According to PBEsol+SOC, monoclinic VSnS2Se2 (P2/m, #10) has a magnetic moment of 0.13 μB/atom.

According to DFT (r2SCAN), a vanadium-for-gold substitution in A15 Ta3Au (substitution level 1/8) has a substitution energy of -0.86 eV.

At the r2SCAN+SOC level, the (100) surface of BaZnAl3 (I-4m2) (13.4 Å film) (remark: doubtful: it includes the strain energy of another functional's geometry) shows a surface energy of 0.85 J/m2.

At the PBEsol+D4 level, the (1 0 0) face of tetragonal uranium bismuth telluride UBiTe (P4/nmm, #129) (8.7 Å slab) shows a magnetic moment of 0.86 μB/atom.